* C₁₂H₃₈B₄N₂O₆ (space group P-1): r2SCAN+rVV10 nearest neighbours (H–N) 1.02 Å, nearest neighbours (C–H) 1.10 Å, nearest neighbours (H–B) 1.20 Å, nearest neighbours (C–O) 1.41 Å